Calculated properties

Crystal & Symmetry & Functional & Average Bader volume per Pb atom [Å^3] & Average Bader volume per Y atom [Å^3] & Average Bader volume per Sb atom [Å^3] & Average Bader volume per O atom [Å^3] \\
\hline
Pb$_{2}$YSbO$_{6}$ & Fm$\bar{3}$m & r2SCAN & 21.6 & 11.4 & 8.4 & 13.6 \\